Formula & System & Method & net Bader charge of the reacting W atom at the TS [e] & net Bader charge of the reacting C atom at the TS [e] & net Bader charge of the reacting H atom at the TS [e] \\
\hline
clean (110) facet of W & reaction Hf(NMe2)4 → C8H23HfN4* + H* (by C-H scission; Hf(NMe2)4 = tetrakis(dimethylamido)hafnium) at a full inhibitor layer of tris(dimethylamino)(methyl)silane (bound by SiMe(NMe2)3 → SiC5H15N2* + C2H6N*; 1.3 per nm²), less one molecule per cell,, supercell area of 1.48 nm² & r²SCAN+rVV10 & 0.21 & 0.11 & -0.15 \\